First-principles data

tetragonal Ca4GeSe4Te (I4/m, No. 87) / HSE06 / energy of mixing from Ca4GeSe5 and Ca4GeTe5 in the I4 structure: 16.34 meV/atom